Calculated properties

gaseous SBr, name: sulfur monobromide by G0W0@ωB97X-D3(BJ)//ωB97X-D3(BJ) (remark: not checked against measurements) -> electron binding energy of occupied level 1, numbered downward from the highest with degenerate levels taken together 9.4 eV, electron binding energy of occupied level 2, numbered downward from the highest with degenerate levels taken together 9.8 eV, electron binding energy of occupied level 3, numbered downward from the highest with degenerate levels taken together 10.5 eV, electron binding energy of occupied level 4, numbered downward from the highest with degenerate levels taken together 12.1 eV, electron binding energy of occupied level 5, numbered downward from the highest with degenerate levels taken together 12.7 eV, electron binding energy of occupied level 6, numbered downward from the highest with degenerate levels taken together 13.4 eV
gaseous CH2=CMeCOOMe, name: methyl methacrylate by G0W0@ωB97X-D3(BJ)//ωB97X-D3(BJ) -> electron binding energy of occupied level 1, numbered downward from the highest with degenerate levels taken together 10.2 eV, electron binding energy of occupied level 2, numbered downward from the highest with degenerate levels taken together 10.6 eV, electron binding energy of occupied level 3, numbered downward from the highest with degenerate levels taken together 11.4 eV, electron binding energy of occupied level 4, numbered downward from the highest with degenerate levels taken together 13.0 eV, electron binding energy of occupied level 5, numbered downward from the highest with degenerate levels taken together 13.2 eV, electron binding energy of occupied level 6, numbered downward from the highest with degenerate levels taken together 13.8 eV
gaseous Mo(CO)5(PF3), name: pentacarbonyl(trifluorophosphine)molybdenum by G0W0@ωB97X-D3(BJ)//ωB97X-D3(BJ) (remark: not checked against measurements) -> electron binding energy of occupied level 1, numbered downward from the highest with degenerate levels taken together 8.5 eV, electron binding energy of occupied level 2, numbered downward from the highest with degenerate levels taken together 12.5 eV, electron binding energy of occupied level 3, numbered downward from the highest with degenerate levels taken together 14.0 eV, electron binding energy of occupied level 4, numbered downward from the highest with degenerate levels taken together 15.2 eV, electron binding energy of occupied level 5, numbered downward from the highest with degenerate levels taken together 15.6 eV, electron binding energy of occupied level 6, numbered downward from the highest with degenerate levels taken together 15.9 eV
gaseous MgBr(NH2), name: amidobromomagnesium by G0W0@ωB97X-D3(BJ)//ωB97X-D3(BJ) -> electron binding energy of occupied level 1, numbered downward from the highest with degenerate levels taken together 9.3 eV
gaseous Al(iBu), name: isobutylaluminium by G0W0@ωB97X-D3(BJ)//ωB97X-D3(BJ) -> electron binding energy of occupied level 1, numbered downward from the highest with degenerate levels taken together 7.5 eV
gaseous ReF6, name: rhenium hexafluoride by G0W0@ωB97X-D3(BJ)//ωB97X-D3(BJ) (remark: not checked against measurements) -> electron binding energy of occupied level 1, numbered downward from the highest with degenerate levels taken together 11.2 eV, electron binding energy of occupied level 2, numbered downward from the highest with degenerate levels taken together 15.4 eV, electron binding energy of occupied level 3, numbered downward from the highest with degenerate levels taken together 15.7 eV, electron binding energy of occupied level 4, numbered downward from the highest with degenerate levels taken together 16.1 eV, electron binding energy of occupied level 5, numbered downward from the highest with degenerate levels taken together 16.4 eV, electron binding energy of occupied level 6, numbered downward from the highest with degenerate levels taken together 17.2 eV
gaseous Ta(NtBu)Cl3, name: (tert-butylimido)trichlorotantalum by G0W0@ωB97X-D3(BJ)//ωB97X-D3(BJ) (remark: not checked against measurements) -> electron binding energy of occupied level 1, numbered downward from the highest with degenerate levels taken together 10.0 eV, electron binding energy of occupied level 2, numbered downward from the highest with degenerate levels taken together 11.8 eV, electron binding energy of occupied level 3, numbered downward from the highest with degenerate levels taken together 12.2 eV, electron binding energy of occupied level 4, numbered downward from the highest with degenerate levels taken together 12.5 eV, electron binding energy of occupied level 5, numbered downward from the highest with degenerate levels taken together 12.9 eV, electron binding energy of occupied level 6, numbered downward from the highest with degenerate levels taken together 13.1 eV
gaseous GaCl2Br, name: bromodichlorogallium by G0W0@ωB97X-D3(BJ)//ωB97X-D3(BJ) -> electron binding energy of occupied level 1, numbered downward from the highest with degenerate levels taken together 11.5 eV
gaseous GeH3(SH), name: (sulfanyl)germane by G0W0@ωB97X-D3(BJ)//ωB97X-D3(BJ) -> electron binding energy of occupied level 1, numbered downward from the highest with degenerate levels taken together 9.8 eV, electron binding energy of occupied level 2, numbered downward from the highest with degenerate levels taken together 11.6 eV, electron binding energy of occupied level 3, numbered downward from the highest with degenerate levels taken together 12.6 eV, electron binding energy of occupied level 4, numbered downward from the highest with degenerate levels taken together 12.9 eV, electron binding energy of occupied level 5, numbered downward from the highest with degenerate levels taken together 14.4 eV, electron binding energy of occupied level 6, numbered downward from the highest with degenerate levels taken together 18.6 eV
gaseous n-C3F7OCF=CF2, name: perfluoro(propyl vinyl ether) by G0W0@ωB97X-D3(BJ)//ωB97X-D3(BJ) -> electron binding energy of occupied level 1, numbered downward from the highest with degenerate levels taken together 10.7 eV, electron binding energy of occupied level 2, numbered downward from the highest with degenerate levels taken together 13.8 eV, electron binding energy of occupied level 3, numbered downward from the highest with degenerate levels taken together 14.2 eV, electron binding energy of occupied level 4, numbered downward from the highest with degenerate levels taken together 15.6 eV, electron binding energy of occupied level 5, numbered downward from the highest with degenerate levels taken together 16.2 eV, electron binding energy of occupied level 6, numbered downward from the highest with degenerate levels taken together 16.7 eV
gaseous FeH, name: iron monohydride by G0W0@ωB97X-D3(BJ)//ωB97X-D3(BJ) (remark: not checked against measurements) -> electron binding energy of occupied level 1, numbered downward from the highest with degenerate levels taken together 6.8 eV, electron binding energy of occupied level 2, numbered downward from the highest with degenerate levels taken together 7.7 eV, electron binding energy of occupied level 3, numbered downward from the highest with degenerate levels taken together 8.9 eV, electron binding energy of occupied level 4, numbered downward from the highest with degenerate levels taken together 9.9 eV, electron binding energy of occupied level 5, numbered downward from the highest with degenerate levels taken together 10.6 eV, electron binding energy of occupied level 6, numbered downward from the highest with degenerate levels taken together 10.8 eV
gaseous Pt(CO)3(py), name: tricarbonyl(pyridine)platinum by G0W0@ωB97X-D3(BJ)//ωB97X-D3(BJ) (remark: not checked against measurements) -> electron binding energy of occupied level 1, numbered downward from the highest with degenerate levels taken together 8.1 eV, electron binding energy of occupied level 2, numbered downward from the highest with degenerate levels taken together 8.3 eV, electron binding energy of occupied level 3, numbered downward from the highest with degenerate levels taken together 10.0 eV, electron binding energy of occupied level 4, numbered downward from the highest with degenerate levels taken together 10.2 eV, electron binding energy of occupied level 5, numbered downward from the highest with degenerate levels taken together 11.1 eV, electron binding energy of occupied level 6, numbered downward from the highest with degenerate levels taken together 11.6 eV
gaseous NbF5(py), name: pentafluoro(pyridine)niobium by G0W0@ωB97X-D3(BJ)//ωB97X-D3(BJ) (remark: not checked against measurements) -> electron binding energy of occupied level 1, numbered downward from the highest with degenerate levels taken together 10.7 eV, electron binding energy of occupied level 2, numbered downward from the highest with degenerate levels taken together 11.6 eV, electron binding energy of occupied level 3, numbered downward from the highest with degenerate levels taken together 12.3 eV, electron binding energy of occupied level 4, numbered downward from the highest with degenerate levels taken together 13.7 eV, electron binding energy of occupied level 5, numbered downward from the highest with degenerate levels taken together 14.0 eV, electron binding energy of occupied level 6, numbered downward from the highest with degenerate levels taken together 14.3 eV
gaseous IrO2(OH), name: hydroxodioxoiridium by G0W0@ωB97X-D3(BJ)//ωB97X-D3(BJ) (remark: not checked against measurements) -> electron binding energy of occupied level 1, numbered downward from the highest with degenerate levels taken together 10.6 eV, electron binding energy of occupied level 2, numbered downward from the highest with degenerate levels taken together 11.1 eV, electron binding energy of occupied level 3, numbered downward from the highest with degenerate levels taken together 12.6 eV, electron binding energy of occupied level 4, numbered downward from the highest with degenerate levels taken together 13.1 eV, electron binding energy of occupied level 5, numbered downward from the highest with degenerate levels taken together 13.8 eV, electron binding energy of occupied level 6, numbered downward from the highest with degenerate levels taken together 15.0 eV
gaseous B(OH)3, name: trihydroxyborane by G0W0@ωB97X-D3(BJ)//ωB97X-D3(BJ) -> electron binding energy of occupied level 1, numbered downward from the highest with degenerate levels taken together 12.5 eV, electron binding energy of occupied level 2, numbered downward from the highest with degenerate levels taken together 14.1 eV, electron binding energy of occupied level 3, numbered downward from the highest with degenerate levels taken together 15.0 eV, electron binding energy of occupied level 4, numbered downward from the highest with degenerate levels taken together 18.8 eV, electron binding energy of occupied level 5, numbered downward from the highest with degenerate levels taken together 19.8 eV
gaseous HfCl3Br, name: bromotrichlorohafnium by G0W0@ωB97X-D3(BJ)//ωB97X-D3(BJ) (remark: not checked against measurements) -> electron binding energy of occupied level 1, numbered downward from the highest with degenerate levels taken together 11.5 eV, electron binding energy of occupied level 2, numbered downward from the highest with degenerate levels taken together 12.2 eV, electron binding energy of occupied level 3, numbered downward from the highest with degenerate levels taken together 12.6 eV, electron binding energy of occupied level 4, numbered downward from the highest with degenerate levels taken together 12.6 eV, electron binding energy of occupied level 5, numbered downward from the highest with degenerate levels taken together 13.1 eV, electron binding energy of occupied level 6, numbered downward from the highest with degenerate levels taken together 13.6 eV
gaseous MoBr2(CO)2, name: dibromodicarbonylmolybdenum by G0W0@ωB97X-D3(BJ)//ωB97X-D3(BJ) (remark: not checked against measurements) -> electron binding energy of occupied level 1, numbered downward from the highest with degenerate levels taken together 8.6 eV, electron binding energy of occupied level 2, numbered downward from the highest with degenerate levels taken together 9.1 eV, electron binding energy of occupied level 3, numbered downward from the highest with degenerate levels taken together 9.7 eV, electron binding energy of occupied level 4, numbered downward from the highest with degenerate levels taken together 10.8 eV, electron binding energy of occupied level 5, numbered downward from the highest with degenerate levels taken together 11.1 eV, electron binding energy of occupied level 6, numbered downward from the highest with degenerate levels taken together 11.3 eV
gaseous HfCl(OH)3, name: chlorotrihydroxohafnium by G0W0@ωB97X-D3(BJ)//ωB97X-D3(BJ) (remark: not checked against measurements) -> electron binding energy of occupied level 1, numbered downward from the highest with degenerate levels taken together 11.3 eV, electron binding energy of occupied level 2, numbered downward from the highest with degenerate levels taken together 11.8 eV, electron binding energy of occupied level 3, numbered downward from the highest with degenerate levels taken together 12.1 eV, electron binding energy of occupied level 4, numbered downward from the highest with degenerate levels taken together 12.3 eV, electron binding energy of occupied level 5, numbered downward from the highest with degenerate levels taken together 12.7 eV, electron binding energy of occupied level 6, numbered downward from the highest with degenerate levels taken together 12.9 eV
gaseous NiCl(NH2), name: amidochloronickel by G0W0@ωB97X-D3(BJ)//ωB97X-D3(BJ) (remark: not checked against measurements) -> electron binding energy of occupied level 1, numbered downward from the highest with degenerate levels taken together 10.2 eV, electron binding energy of occupied level 2, numbered downward from the highest with degenerate levels taken together 10.2 eV, electron binding energy of occupied level 3, numbered downward from the highest with degenerate levels taken together 10.6 eV, electron binding energy of occupied level 4, numbered downward from the highest with degenerate levels taken together 10.9 eV, electron binding energy of occupied level 5, numbered downward from the highest with degenerate levels taken together 11.0 eV, electron binding energy of occupied level 6, numbered downward from the highest with degenerate levels taken together 11.2 eV
gaseous Al(C5Me5), name: (pentamethylcyclopentadienyl)aluminium by G0W0@ωB97X-D3(BJ)//ωB97X-D3(BJ) -> electron binding energy of occupied level 1, numbered downward from the highest with degenerate levels taken together 7.5 eV
gaseous Ni(CO)2, name: dicarbonylnickel by G0W0@ωB97X-D3(BJ)//ωB97X-D3(BJ) (remark: not checked against measurements) -> electron binding energy of occupied level 1, numbered downward from the highest with degenerate levels taken together 7.8 eV, electron binding energy of occupied level 2, numbered downward from the highest with degenerate levels taken together 7.8 eV, electron binding energy of occupied level 3, numbered downward from the highest with degenerate levels taken together 8.2 eV, electron binding energy of occupied level 4, numbered downward from the highest with degenerate levels taken together 8.4 eV, electron binding energy of occupied level 5, numbered downward from the highest with degenerate levels taken together 14.8 eV, electron binding energy of occupied level 6, numbered downward from the highest with degenerate levels taken together 16.1 eV
gaseous Ta(SiH3)F4, name: tetrafluoro(silyl)tantalum by G0W0@ωB97X-D3(BJ)//ωB97X-D3(BJ) (remark: not checked against measurements) -> electron binding energy of occupied level 1, numbered downward from the highest with degenerate levels taken together 10.6 eV, electron binding energy of occupied level 2, numbered downward from the highest with degenerate levels taken together 13.0 eV, electron binding energy of occupied level 3, numbered downward from the highest with degenerate levels taken together 13.1 eV, electron binding energy of occupied level 4, numbered downward from the highest with degenerate levels taken together 15.0 eV, electron binding energy of occupied level 5, numbered downward from the highest with degenerate levels taken together 15.3 eV, electron binding energy of occupied level 6, numbered downward from the highest with degenerate levels taken together 15.5 eV
gaseous Si(O)MeCl, name: chloro(methyl)oxosilicon by G0W0@ωB97X-D3(BJ)//ωB97X-D3(BJ) -> electron binding energy of occupied level 1, numbered downward from the highest with degenerate levels taken together 10.9 eV, electron binding energy of occupied level 2, numbered downward from the highest with degenerate levels taken together 11.4 eV, electron binding energy of occupied level 3, numbered downward from the highest with degenerate levels taken together 12.2 eV, electron binding energy of occupied level 4, numbered downward from the highest with degenerate levels taken together 13.2 eV, electron binding energy of occupied level 5, numbered downward from the highest with degenerate levels taken together 13.3 eV, electron binding energy of occupied level 6, numbered downward from the highest with degenerate levels taken together 14.2 eV
gaseous MnH, name: manganese monohydride by G0W0@ωB97X-D3(BJ)//ωB97X-D3(BJ) (remark: not checked against measurements; a ground state's spin is unsure) -> electron binding energy of occupied level 1, numbered downward from the highest with degenerate levels taken together 7.1 eV, electron binding energy of occupied level 2, numbered downward from the highest with degenerate levels taken together 10.0 eV, electron binding energy of occupied level 3, numbered downward from the highest with degenerate levels taken together 10.7 eV, electron binding energy of occupied level 4, numbered downward from the highest with degenerate levels taken together 13.6 eV, electron binding energy of occupied level 5, numbered downward from the highest with degenerate levels taken together 13.8 eV, electron binding energy of occupied level 6, numbered downward from the highest with degenerate levels taken together 14.0 eV
gaseous Mg(iPr-amd), name: (N,N'-diisopropylacetamidinato)magnesium by G0W0@ωB97X-D3(BJ)//ωB97X-D3(BJ) (remark: not checked against measurements) -> electron binding energy of occupied level 1, numbered downward from the highest with degenerate levels taken together 6.1 eV, electron binding energy of occupied level 2, numbered downward from the highest with degenerate levels taken together 7.7 eV, electron binding energy of occupied level 3, numbered downward from the highest with degenerate levels taken together 10.3 eV, electron binding energy of occupied level 4, numbered downward from the highest with degenerate levels taken together 10.4 eV, electron binding energy of occupied level 5, numbered downward from the highest with degenerate levels taken together 10.5 eV, electron binding energy of occupied level 6, numbered downward from the highest with degenerate levels taken together 11.2 eV
gaseous BCl(OH)2, name: chlorodihydroxyborane by G0W0@ωB97X-D3(BJ)//ωB97X-D3(BJ) -> electron binding energy of occupied level 1, numbered downward from the highest with degenerate levels taken together 12.3 eV, electron binding energy of occupied level 2, numbered downward from the highest with degenerate levels taken together 12.8 eV, electron binding energy of occupied level 3, numbered downward from the highest with degenerate levels taken together 13.3 eV, electron binding energy of occupied level 4, numbered downward from the highest with degenerate levels taken together 15.0 eV, electron binding energy of occupied level 5, numbered downward from the highest with degenerate levels taken together 15.3 eV, electron binding energy of occupied level 6, numbered downward from the highest with degenerate levels taken together 16.7 eV
gaseous GeF2(NH2)2, name: diaminodifluorogermane by G0W0@ωB97X-D3(BJ)//ωB97X-D3(BJ) -> electron binding energy of occupied level 1, numbered downward from the highest with degenerate levels taken together 11.1 eV, electron binding energy of occupied level 2, numbered downward from the highest with degenerate levels taken together 11.3 eV, electron binding energy of occupied level 3, numbered downward from the highest with degenerate levels taken together 14.0 eV, electron binding energy of occupied level 4, numbered downward from the highest with degenerate levels taken together 14.6 eV, electron binding energy of occupied level 5, numbered downward from the highest with degenerate levels taken together 14.9 eV, electron binding energy of occupied level 6, numbered downward from the highest with degenerate levels taken together 15.8 eV
gaseous AlCl2(Me-amd), name: dichloro(N,N'-dimethylacetamidinato)aluminium by G0W0@ωB97X-D3(BJ)//ωB97X-D3(BJ) -> electron binding energy of occupied level 1, numbered downward from the highest with degenerate levels taken together 9.0 eV
gaseous Si(OMe)3(OtBu), name: (tert-butoxy)trimethoxysilane by G0W0@ωB97X-D3(BJ)//ωB97X-D3(BJ) -> electron binding energy of occupied level 1, numbered downward from the highest with degenerate levels taken together 10.6 eV, electron binding energy of occupied level 2, numbered downward from the highest with degenerate levels taken together 11.0 eV, electron binding energy of occupied level 3, numbered downward from the highest with degenerate levels taken together 11.3 eV, electron binding energy of occupied level 4, numbered downward from the highest with degenerate levels taken together 11.6 eV, electron binding energy of occupied level 5, numbered downward from the highest with degenerate levels taken together 11.9 eV, electron binding energy of occupied level 6, numbered downward from the highest with degenerate levels taken together 12.2 eV
gaseous Si2H5Cl, name: chlorodisilane by G0W0@ωB97X-D3(BJ)//ωB97X-D3(BJ) -> electron binding energy of occupied level 1, numbered downward from the highest with degenerate levels taken together 10.7 eV, electron binding energy of occupied level 2, numbered downward from the highest with degenerate levels taken together 11.7 eV, electron binding energy of occupied level 3, numbered downward from the highest with degenerate levels taken together 12.6 eV, electron binding energy of occupied level 4, numbered downward from the highest with degenerate levels taken together 12.8 eV, electron binding energy of occupied level 5, numbered downward from the highest with degenerate levels taken together 12.9 eV, electron binding energy of occupied level 6, numbered downward from the highest with degenerate levels taken together 13.8 eV
gaseous C2HF5, name: pentafluoroethane by G0W0@ωB97X-D3(BJ)//ωB97X-D3(BJ) -> electron binding energy of occupied level 1, numbered downward from the highest with degenerate levels taken together 13.8 eV, electron binding energy of occupied level 2, numbered downward from the highest with degenerate levels taken together 15.8 eV, electron binding energy of occupied level 3, numbered downward from the highest with degenerate levels taken together 15.9 eV, electron binding energy of occupied level 4, numbered downward from the highest with degenerate levels taken together 16.5 eV, electron binding energy of occupied level 5, numbered downward from the highest with degenerate levels taken together 16.9 eV, electron binding energy of occupied level 6, numbered downward from the highest with degenerate levels taken together 17.6 eV
gaseous Ru(OH)4, name: tetrahydroxoruthenium by G0W0@ωB97X-D3(BJ)//ωB97X-D3(BJ) (remark: not checked against measurements) -> electron binding energy of occupied level 1, numbered downward from the highest with degenerate levels taken together 9.3 eV, electron binding energy of occupied level 2, numbered downward from the highest with degenerate levels taken together 9.7 eV, electron binding energy of occupied level 3, numbered downward from the highest with degenerate levels taken together 11.4 eV, electron binding energy of occupied level 4, numbered downward from the highest with degenerate levels taken together 11.9 eV, electron binding energy of occupied level 5, numbered downward from the highest with degenerate levels taken together 12.7 eV, electron binding energy of occupied level 6, numbered downward from the highest with degenerate levels taken together 13.5 eV